DFT results

Cd2GeTe4 in I-4, #82
functional: HSE06 hybrid DFT
formation energy: -0.35 eV/atom

CsCu3S2 in C2/m
functional: r2SCAN meta-GGA
formation energy: -0.58 eV/atom